formula & symmetry & system & measured & theory & remark & result \\
\hline
Nb2O5 (niobia) & I4/mmm, No. 139 & - & Nb2O5 (phase not stated): formation enthalpy = -1940 kJ/mol (298 K) & DFT-PBE & doubtful: it includes the strain energy of another functional's geometry & formation energy from the elements -2.59 eV/atom \\
CdCl2 (cadmium dichloride) & - & two-dimensional crystal, +1.6% biaxial strain in its plane & - & SevenNet-0 (machine-learned potential) & - & energy difference ΔE with respect to the unstrained lattice 2.525 meV/atom; average in-plane stress σ2D (+ tensile, − compressive) 0.551 N/m \\
GeGa2Te4 & R-3m, No. 166 & +1.5% uniaxial strain along [0001] & - & optB86b-vdW & - & DOS near EF (about ±0.2 eV) 0.388 states/eV per atom \\
A15 Mo3Ga & - & +1.5% biaxial strain in the (001) plane & - & PW91 & - & DOS near EF (about ±0.2 eV) 0.475 states/eV per atom \\
Bi2Se3 & - & sheet & - & HSE06@PBE & - & calculated direct band gap 1.746 eV \\
Mg2GeSiO6 & R3, No. 146 & - & - & PBE+U & - & directional harmonic mean hole mass ⟨1/mh*⟩⁻¹ 2.264 m_0 \\
CaAl2 & I4/mmm, No. 139 & - & CaAl2 (Fd-3m): formation enthalpy = -100 kJ/mol & DFT-PBEsol & - & formation energy from the elements -0.13 eV/atom \\
L12 TiPt3 & Pm-3m, No. 221 & on the lattice of TiAl3 & - & DFT-PBE & doubtful & DOS near EF (about ±0.2 eV) 0.373 states/eV per atom \\
Si5C3Ge2 & Imm2, No. 44 & - & - & PET-MAD-S 1.6 (machine-learned potential) & - & volume per atom 14.6 A^3/atom \\
PtPdSi2 & P2_1/m, No. 11 & - & - & RPBE & doubtful: it includes the strain energy of another functional's geometry & formation energy from the elements -0.57 eV/atom \\
GaVS4 & Cmmm, No. 65 & at 10 GPa & - & DFT-PBE & - & DOS near EF (about ±0.2 eV) 0.382 states/eV per atom \\
Ba3SrO4 & Pm-3m, No. 221 & - & - & PET-OMat-S (machine-learned potential) & - & vL (polycrystal) 4.664 km s⁻¹; transverse acoustic velocity vT in polycrystalline form 2.626 km s⁻¹; θD from elastic constants 314.6 K \\
Sr2RuNbO6 & I4/m, No. 87 & - & - & DFT (LDA) & doubtful: it includes the strain energy of another functional's geometry & formation energy from the elements -2.79 eV/atom \\
Cu2InGaO4 & P-3m1, No. 164 & - & - & RPBE & - & modulus of rigidity (Hill average) 32.29 GPa; Young's modulus (Voigt–Reuss–Hill average) 88.33 GPa; second-order elastic constant C11 151.0 GPa; second-order elastic constant C12 65.57 GPa; second-order elastic constant C13 78.34 GPa \\
Ga2Al2GeO8 & C2/m, No. 12 & at 3 GPa & - & DFT-PBEsol & - & unit cell dimension a 11.80 Å; length of lattice vector b 2.943 Å; unit-cell parameter c 9.270 Å; D_calc 4.964 g/cm3; average distance from each atom to its closest neighbor 1.837 Å; shortest Ge nearest-neighbour distance 1.834 Å \\
TaW2 & I4/mmm & on the lattice of TaNi2 & - & DFT-r2SCAN & - & DOS near EF (about ±0.2 eV) 0.436 states/eV per atom; ⟨vF⟩ 8.257 10⁵ m/s \\